DFT results

a-InGaZnO (In:Ga:Zn = 2:1:2), In atom (bonded to 5 O; 3.98 Å from the defect) at an O vacancy (charge 0; the missing O was bonded to 1 In, 1 Ga and 2 Zn; nearest metals Zn at 1.5 Å, Ga at 1.7 Å, In at 1.9 Å, Zn at 2.6 Å and Zn at 3.6 Å)
functional: LAK on r2SCAN geometries
remark: such values missed their lab check, which had only other elements; a learned potential made the glass
QCC C_Q for In-115: 271 MHz

elementary step Ta(HF)NF(ad) → TaNF(ad) + HF(ad) on ε-TaN(10$\bar{1}$1) terminated by N atoms
functional: rev-vdW-DF2
remark: this method missed its lab check; freeing the products takes more than this barrier; a reactant or product has no intact minimum
E$_{TS}$ − E$_{IS}$, with the adsorbed reactant as initial state: 0.33 eV

free-standing Hf$_{0.5}$Zr$_{0.5}$O$_{2}$ slab (parent phase: polar orthorhombic Pca21, orientation: (001), cation layers: 4), polar axis c, Hf and Zr in alternate planes, 1×2 cell, with 1 × (O²⁻ added on the positive face and O²⁻ taken off on the negative face) per 53 Å² cell
functional: HSE06 on r2SCAN+rVV10 geometries
remark: this method missed its lab check; it may have no barrier to the lower form; only metastable; the k-mesh can miss a band edge
ionization energy (IE) from the bulk VBM at the face with positive polarization charge: 9.25 eV
ionization energy from the bulk VBM at the negative polar surface: 8.42 eV

ZnInGaO4 in R3m, Ge on In's site, ordered model, charge +1, no free-carrier scattering, 1e20 defects/cm³
functional: r2SCAN + T-matrix and Boltzmann transport
remark: this method missed its lab check on dopants that give free carriers; the defect's scattering is probably a little low; the real, disordered material conducts heat much less well
mean phonon-defect scattering rate τ⁻¹ at 0.5 THz from the force-constant perturbation V$_{K}$ alone: 0.0055 ns⁻¹
mean phonon-defect scattering rate τ⁻¹ at 1 THz from the force-constant perturbation V$_{K}$ alone: 0.076 ns⁻¹
mean phonon-defect scattering rate τ⁻¹ at 1.5 THz from the force-constant perturbation V$_{K}$ alone: 0.36 ns⁻¹
mean phonon-defect scattering rate τ⁻¹ at 2 THz from the force-constant perturbation V$_{K}$ alone: 1.1 ns⁻¹
mean phonon-defect scattering rate τ⁻¹ at 3 THz from the force-constant perturbation V$_{K}$ alone: 33 ns⁻¹
mean phonon-defect scattering rate τ⁻¹ at 4 THz from the force-constant perturbation V$_{K}$ alone: 33 ns⁻¹

amorphous HfO2 with 6.7 OH per nm², trimethylindium adsorbed, 1.19 nm² cell, gas at 10 Pa
functional: transition-state theory on r2SCAN+rVV10
remark: not checked against measurements; one patch of a glass that a learned potential made
log10 θ$_{eq}$ of the intact molecule at 250 °C, neglecting reactions: -2.9

Mo (molybdenum) in Im$\bar{3}$m, unsupported (110) film with a thickness of 0.22 nm, made, 1 atomic layer, 300 K, current along [1-1-1]
functional: r2SCAN
remark: not checked against measurements; the relaxation wasn't fully converged; magnetic here, unlike the bulk, perhaps spuriously; functionals differ widely on its moments
ballistic conductance normalised to width: 8.93 G₀/nm
Sharvin conductance per unit area: 3.10 ×10¹⁵ S/m²
per-area ballistic conductance ratio (G/A)/(G/A)_bulk: 2.58
conductivity normalised by its bulk value at the same constant τ: 2.22
G↑/(G↑ + G↓) in the ballistic limit (↑ = majority spin): 52 %

pristine Ru(0001), C atom (bonded to 2 H, C and Al) of intact adsorbed AlEt3, coverage 0.99 per nm²
functional: r2SCAN ΔSCF on r2SCAN+rVV10 geometries
remark: its lab check passed, but had no case like this; partly dissociated, with a bond stretched by over 18%
Fermi-referenced C 1s XPS binding energy calibrated to a single measured peak: 283.43 eV

CsCl-type LuCd in Pm-3m, r2SCAN structure
functional: PBEsol + Boltzmann transport with a constant mean free path
remark: the same calculation in r2SCAN missed its lab check; the mean Hall coefficient's sign depends on the scattering that is assumed
low-field ordinary Hall constant at 295 K (positive if hole-like): 0.813 ×10⁻¹⁰ m³/C